We ran HSE06 on SrIn₂SnO₆ in R3̄ and found that its calculated smallest direct gap is 3.967 eV.
When Ba₂AlNbO₆ (barium aluminum niobate) in Fm3̄m is calculated with HSE06, the calculated smallest direct gap is 4.621 eV.